Computed values

Calculations on As1 Na1 O5 Rh1 (C2/c, No. 15) with r2SCAN meta-GGA yield a calculated band gap E_g of 0.00 eV.
With r²SCAN+rVV10, we obtain for C18H32CdN6O8 (C2, No. 5) a band gap pressure coefficient of 3.5 meV/GPa, a calculated dE_g/d ln V of -0.05 eV, a calculated dE_g^dir/d ln V of -0.36 eV and a bulk modulus of 13.8 GPa.